Q: What does ωB97X-D3(BJ) give for gaseous SnMe(OMe)3⁻ (doublet, anion of: trimethoxo(methyl)tin)?
A: The Hirshfeld charge on the Sn atom is 0.44 e, the Hirshfeld charge on the methyl ligand is -0.21 e, the least positive Hirshfeld charge on one methoxo ligand is -0.42 e, the most positive Hirshfeld charge on one methoxo ligand is -0.38 e, the Hirshfeld spin population on the Sn atom is 0.55 and the Hirshfeld spin population on the methyl ligand is 0.06.

Q: What does ωB97X-D3(BJ) give for gaseous SnMe(OMe)3⁺ (doublet, cation of: trimethoxo(methyl)tin)?
A: The Hirshfeld charge on the Sn atom is 0.82 e, the Hirshfeld charge on the methyl ligand is 0.09 e, the least positive Hirshfeld charge on one methoxo ligand is -0.12 e, the most positive Hirshfeld charge on one methoxo ligand is 0.33 e, the Hirshfeld spin population on the Sn atom is 0.01 and the Hirshfeld spin population on the methyl ligand is 0.00.

Q: What does ωB97X-D3(BJ) give for gaseous Sn(OH)4 (name: tetrahydroxotin)?
A: The Hirshfeld charge on the Sn atom is 0.82 e and the Hirshfeld charge on each hydroxo ligand is -0.21 e.

Q: What does ωB97X-D3(BJ) give for gaseous SnPhCl3⁺ (doublet, cation of: trichloro(phenyl)tin)?
A: The Hirshfeld charge on the Sn atom is 0.57 e, the Hirshfeld charge on the phenyl ligand is 0.78 e, the Hirshfeld charge on each Cl atom is -0.11 e, the Hirshfeld spin population on the Sn atom is 0.00, the Hirshfeld spin population on the phenyl ligand is 1 and the Hirshfeld spin population on each Cl atom is 0.00.

Q: What does ωB97X-D3(BJ) give for gaseous SnMeI3⁻ (doublet, anion of: triiodo(methyl)tin)?
A: The Hirshfeld charge on the Sn atom is 0.22 e, the Hirshfeld charge on the methyl ligand is -0.19 e, the Hirshfeld charge on each I atom is -0.34 e, the Hirshfeld spin population on the Sn atom is 0.34, the Hirshfeld spin population on the methyl ligand is 0.05 and the Hirshfeld spin population on each I atom is 0.20.

Task: estimate the ωB97X-D3(BJ) result for gaseous SnCl2(OEt) (name: dichloro(ethoxo)tin).
Answer: Hirshfeld charge on the Sn atom 0.55 e, least positive Hirshfeld charge on one Cl atom -0.19 e, most positive Hirshfeld charge on one Cl atom -0.18 e, Hirshfeld charge on the ethoxo ligand -0.17 e, Hirshfeld spin population on the Sn atom 0.56 and lowest Hirshfeld spin population on one Cl atom 0.13

Task: estimate the ωB97X-D3(BJ) result for gaseous Sn(NHMe)(NEtMe) (name: (ethylmethylamido)(methylamido)tin).
Answer: Hirshfeld charge on the Sn atom 0.34 e, Hirshfeld charge on the methylamido ligand -0.18 e and Hirshfeld charge on the ethylmethylamido ligand -0.16 e

Task: estimate the ωB97X-D3(BJ) result for gaseous SnBrI2⁺ (singlet, cation of: bromodiiodotin).
Answer: Hirshfeld charge on the Sn atom 0.58 e, Hirshfeld charge on the Br atom 0.05 e and Hirshfeld charge on each I atom 0.18 e